crystal	symmetry	case	method	result	lab value
CuO8Rh4Zn	F-43m, no. 216	(111) biaxial strain, ε = -1.2%	PBE	calculated VBM–CBM gap 0.00 eV	-
STeZn2	P3m1, no. 156	-0.75% strain applied along the [1-100] axis	PBE	calculated direct band gap 0.263 eV	-
MnNi3	Pm-3m, no. 221	(110) biaxial strain, ε = -1.6%	MACE-MPA-0 (machine-learned potential)	E_strained − E_unstrained 6.987 meV atom⁻¹; average in-plane stress (tensile positive) -6.236 GPa	-
TaW	Cmmm, no. 65	+3% strain applied along the [100] axis	RPBE	D(E) averaged from about 0.2 eV below to about 0.2 eV above E_F 0.761 states/eV per atom; mean Fermi speed 6.140 10⁵ m/s; E_strained − E_unstrained 9.971 meV atom⁻¹; uniaxial tensile stress (negative in compression) 6.304 GPa	-
O9Ta2Y2	C2/m, no. 12	-	MACE-MPA-0 (machine-learned potential)	minimum optical phonon frequency ω_min at the Γ point (imaginary modes negative) -432.8 cm⁻¹	-
BiMn	P63/mmc, no. 194	-	LDA	magnetization M 1.62 μB/atom	saturation moment per atom 1.92 μB (NiAs type, low-temperature phase)
GeO8SiZn4	I-4, no. 82	-	MACE-MPA-0+D3(BJ) (machine-learned potential)	elastic stiffness coefficient c44 60.62 GPa; isotropic Poisson ratio (VRH) 0.360; longitudinal sound speed in the polycrystalline material 6.022 km/s; aggregate shear-wave velocity V_S 2.813 km/s; θ_D from elastic constants 412.1 K	-
cubic O3SrTi	Pm-3m, no. 221	-1% strain applied along the [110] axis	PW91	calculated direct band gap 2.069 eV	unstrained O3SrTi (cubic perovskite, Pm-3m): smallest direct gap 3.75 eV